C15 ZrW₂ was studied in DFT (r2SCAN), where its shear modulus G equals 93 GPa and its Young's modulus of elasticity equals 245 GPa.